| crystal | symmetry | system | method | remark | result |
|---|---|---|---|---|---|
| (11-20) Ti2GeN surface | R-3m | 4.5 Å thin film | r2SCAN+SOC | - | work function 3.22 eV |
| PtPdTeSe3 | Pc | - | PBEsol | - | density of states within about 0.4 eV of the Fermi level 0.311 states/eV per atom |
| (100) Ba2MgF6 surface | I4/mmm | 8.0 Å thin film | HSE06 | - | surface energy 0.44 J/m² |
| AgIn5S4Se4 | P-42m | neutral missing indium atom (v(In)) (next to 4 S), 28-site supercell | HSE06 | doubtful: the run may have ended in a false, metastable or unconverged electronic or spin state | calculated widest gap near the Fermi level 1.135 eV; net spin moment of the cell 1 μB; largest spin moment on one atom 0.196 μB |
| (10-11) Pt2Sn5 surface | R-3m | 11.7 Å thin film | PBEsol | - | surface energy 0.62 J/m² |
| (001) scheelite-type neodymium orthoarsenate surface | - | 5.7 Å thin film | SCAN+rVV10 | - | largest spin moment on one atom 2.599 μB |
| MgTiNb2O8 | C2 | neutral missing niobium atom (v(Nb)) (4-fold site), supercell size: 24 atoms, reference: pure elements | AM05 | doubtful: it includes the strain energy of another functional's geometry | formation energy 15.50 eV |
| TiMn2O6 | P-31m | - | r2SCAN | not the ground state | lattice constant a 4.782 Å; lattice constant c 4.300 Å |
| NiAs-type SnCu | P63/mmc | indium incorporated on the tin sublattice (In(Sn)), dopant: In, 12.5% | r2SCAN | - | density of states within about 0.4 eV of the Fermi level 0.325 states/eV per atom |
| (110) HfIrCoAl surface | F-43m | 6.5 Å thin film | HISS | - | density of states within about 0.2 eV of the Fermi level 0.259 states/eV per atom; spin polarisation near the Fermi level 9.79 %; largest spin moment on one atom 1.730 μB |
| (10-10) La3FeAl3Si2 surface | P-62m | 12.2 Å thin film | LDA | - | work function 3.12 eV |
| (101) RhNi2Zn3 surface | P4/mmm | 8.3 Å thin film | AM05 | - | calculated band gap 0.00 eV |
| PdCuP2O7 | C2 | F substituting for O (site 3 of 4), 1 in 21 | HSE06 | not the ground state; doubtful: it includes the strain energy of another functional's geometry | substitution energy 0.08 eV |
| ZrRuIrAl | F-43m | - | PET-OMat-S+D3(BJ) (machine-learned potential) | - | bulk modulus 217 GPa |
| V2Sn2S3Se5 | Cm | freestanding sheet, 2L | r2SCAN+D3(BJ) | - | net magnetic moment 0.18 μB per atom |
| MnNi3Zn2 | P-3m1 | - | PBEsol | - | net magnetic moment 0.73 μB per atom |
| Be2SnPbPAs3 | P1 | - | PBEsol | - | density of states within about 0.4 eV of the Fermi level 0.066 states/eV per atom; energy of mixing from Be2Sn2PAs3 and Be2Pb2PAs3 in the C2 structure 1.249 meV/atom |
| (11-20) Mg2B surface | P-3m1 | 7.8 Å thin film | rVV10 | - | calculated band gap 0.00 eV |
| ordered Hf1.5Zr0.5Rh | P4/mmm | neutral zirconium antisite on the hafnium site (Zr(Hf)) (13-fold site), 24-site supercell | LDA | - | density of states within about 0.4 eV of the Fermi level 0.860 states/eV per atom |
| SrMoF6 | R-3 | - | HSE06 | - | formation energy -3.21 eV per atom |
| Ti4AuIn3 | P4/mmm | - | LDA | - | calculated band gap 0.00 eV |
| indium gallium zinc oxide (InGaZnO4) | R3m | tantalum incorporated on the gallium sublattice (Ta(Ga)), substitution level 1/4 | r2SCAN | - | lattice constant a 3.384 Å; lattice constant c 26.00 Å; mean distance from the doped site to its 5 nearest neighbours 1.933 Å; change in volume per atom 5.435 % |
| Sr2NiCu | - | (10-10) slab, thickness ≈ 7 Å, indices referred to the ordered cell, Ag substituted for the outermost Cu | PBEsol | - | mean distance to the nearest neighbour 2.680 Å; height between the outermost atoms 6.522 Å; distance from a replaced site to the nearest atom of the rest of the film 2.547 Å |
| (11-20) Sc2AsTe surface | P63/mmc | 9.8 Å thin film | r2SCAN | - | work function 3.72 eV |
| (0001) rhombohedral neodymium oxide fluoride surface | R-3m | 6.5 Å thin film | HISS | - | largest spin moment on one atom 2.899 μB |
| Cr16Si2Al9 | C2/m | near pair | PBEsol | - | density of states within about 0.4 eV of the Fermi level 0.735 states/eV per atom; interaction energy of the pair (negative for attraction) 0.121 eV |
| Y5TiN6 | C2/m | (010) surface, 15.1 Å film | HSE06 | doubtful: it includes the strain energy of another functional's geometry | surface energy 1.92 J/m² |
| Ta4Mo3Ir | Pmmm | neutral missing tantalum atom (v(Ta)) (next to 8 Mo), supercell size: 32 atoms, reference: pure elements | PBEsol | - | formation energy 5.20 eV |
| (100) NiBi4 surface | P4/nbm | 6.5 Å thin film | PBEsol+DMFT | - | calculated band gap 0.00 eV |
| HfTiPdCu | P4mm | - | LDA | doubtful | mean Fermi velocity 3.732 10⁵ m/s |
| ordered Pb4Se2.5S0.5 | C2/m | - | HISS | - | calculated band gap 0.00 eV |
| Pt2Ti2SiGe | P4mm | - | MVS | - | density of states within about 0.4 eV of the Fermi level 0.449 states/eV per atom |